{"compound": "MgInSn4", "space_group": "C2/m, #12", "method": "r²SCAN", "elastic constant C46 [GPa]": -10.6}
{"compound": "AuS2O6F2", "space_group": "P-1", "method": "r²SCAN+rVV10", "elastic constant C45 [GPa]": 4.7, "elastic constant C46 [GPa]": -1.5, "elastic constant C56 [GPa]": 4.4}
{"compound": "Sc3NbO", "space_group": "Pm-3m", "method": "r²SCAN", "elastic constant C11 [GPa]": 144, "elastic constant C12 [GPa]": 86.8, "elastic constant C44 [GPa]": 73.6}
{"compound": "čejkaite (Na4UO2(CO3)3)", "space_group": "Cc, #9", "method": "r²SCAN", "elastic constant C46 [GPa]": 0.4}
{"compound": "Mg4ZrN4", "space_group": "P-1, #2", "method": "r²SCAN", "elastic constant C24 [GPa]": -8.0, "elastic constant C25 [GPa]": 3.4, "elastic constant C26 [GPa]": -14.8, "elastic constant C34 [GPa]": 11.5, "elastic constant C35 [GPa]": 11.6, "elastic constant C36 [GPa]": 29.5}
{"compound": "ZrPd2Zn3", "space_group": "P6/mmm", "method": "r²SCAN", "elastic constant C11 [GPa]": 216, "elastic constant C12 [GPa]": 112, "elastic constant C13 [GPa]": 96.9, "elastic constant C33 [GPa]": 251, "elastic constant C44 [GPa]": 51.2}
{"compound": "BaCu2V2O8", "space_group": "I-42d, #122", "method": "r²SCAN", "elastic constant C11 [GPa]": 102, "elastic constant C12 [GPa]": 36.6, "elastic constant C13 [GPa]": 46.1, "elastic constant C33 [GPa]": 145, "elastic constant C44 [GPa]": 48.5, "elastic constant C66 [GPa]": 28.9}
{"compound": "C2H5N4O3PZn", "space_group": "C2/c", "method": "r²SCAN+rVV10", "elastic constant C46 [GPa]": -4.6}
{"compound": "SrLaAlO4", "space_group": "I4mm", "method": "r²SCAN", "elastic constant C11 [GPa]": 267, "elastic constant C12 [GPa]": 96.6, "elastic constant C13 [GPa]": 116, "elastic constant C33 [GPa]": 257, "elastic constant C44 [GPa]": 92.6, "elastic constant C66 [GPa]": 119}
{"compound": "YO(NO3)", "space_group": "Pcca, #54", "method": "r²SCAN+rVV10", "elastic constant C44 [GPa]": 28.3, "elastic constant C55 [GPa]": 52.3, "elastic constant C66 [GPa]": 43.8}
{"compound": "Nb2W3B2", "space_group": "C2/m, #12", "method": "r²SCAN", "elastic constant C44 [GPa]": 167, "elastic constant C55 [GPa]": 194, "elastic constant C66 [GPa]": 187, "elastic constant C15 [GPa]": -5.3, "elastic constant C25 [GPa]": -12.1, "elastic constant C35 [GPa]": 11.8}
{"compound": "Mg2CuGa6", "space_group": "C2/m", "method": "r²SCAN", "elastic constant C44 [GPa]": 10.7, "elastic constant C55 [GPa]": 9.9, "elastic constant C66 [GPa]": 10.8, "elastic constant C15 [GPa]": 5.7, "elastic constant C25 [GPa]": -6.8, "elastic constant C35 [GPa]": -0.5}